DFT results

1. Ti-Mo-Ga compound Ti₂MoGa in No. 123: r2SCAN meta-GGA Ga 4p orbital occupancy per atom 2.5, Ga 4p-band center vs. EF (occupied states) -2.54 eV
2. Mn-Ni-Sn compound MnNi₄Sn in No. 12: r2SCAN meta-GGA bulk modulus 167 GPa
3. CaLa₂Ta₂N₆ (calcium lanthanum tantalum nitride) in No. 139: r2SCAN meta-GGA hole effective mass in the ab plane 0.55 m₀
4. Y-Zr-Cu compound YZr₂Cu in No. 99: r2SCAN meta-GGA unscreened Drude plasma energy 3.12 eV, smallest principal Drude plasma energy ħω_p 2.03 eV, lowest plasmon frequency 13.47 eV, plasmonic figure of merit −ε′/ε″ at 633 nm 0.37, absorptance averaged over the solar spectrum in the opaque limit 38 %, daylight transmittance of a 10 nm film 29 %
5. Ac₂CdN₂Br₂ in No. 12: HSE06 hybrid DFT computed band gap 3.47 eV
6. Sr3NpO6 in R-3: r2SCAN meta-GGA electron effective mass for density of states calculations 26 m₀, effective density of states for electrons at T = 300 K 3.2e+21 cm^-3, energy offset of the next same-spin conduction band 0.00 eV, absolute energy difference between the majority- and minority-spin conduction band edges 0.01 eV, hole density-of-states effective mass 29 m₀, NV (300 K) 3.9e+21 cm^-3
7. LiAc3Co2O9 in P-3m1: r2SCAN+U hull distance 0.0 meV/atom, crystallographic density Dx 8.96 g/cm^3, E_form (SOC) -2.591 eV atom⁻¹
8. Tl₂HgSiF₆ in No. 12: r2SCAN meta-GGA computed min. direct gap (incl. SOC) 3.61 eV
9. C₉H₂₀Br₅N in No. 82: r2SCAN+rVV10 heat of formation -0.16 eV atom⁻¹
10. Fe-Ni-Pd compound Fe₆NiPd₅ in No. 71: r2SCAN meta-GGA ρλ along the worst axis 10.3 ×10⁻¹⁶ Ω m², transport spin polarization 50 %
11. NiRuZnGe in F-43m, 99Ru Mössbauer spectrum: r2SCAN meta-GGA δIS (Ru, rel. to Ru metal) -0.56 mm/s, ruthenium nuclear quadrupole coupling e²Qq 0.00 mm/s
12. Ag2Ga2GeO6 in C2/m: HSE06 hybrid DFT computed band gap 2.44 eV
13. RbAg₂PS₄ in No. 121: r2SCAN meta-GGA energy offset between the first and second valence bands 0.79 eV
14. Nb5Fe4P4 in I4/m: r2SCAN meta-GGA plasma frequency 1.77 eV, Fermi velocity vF (rms) 1.90 ×10⁵ m/s, figure of merit ρ0λ 32.3 ×10⁻¹⁶ Ω m², minimum plasma energy ħω_p 1.67 eV, largest principal value of ωp 1.95 eV, ρλ product along the best axis 26.5 ×10⁻¹⁶ Ω m²
15. BrF5 in Cmc21: HSE06 hybrid DFT computed Eg^dir 5.40 eV, computed energy gap including spin-orbit interaction 5.22 eV
16. PbPuBr6 in C2/m: r2SCAN+rVV10 electron effective mass m* 4.00 m₀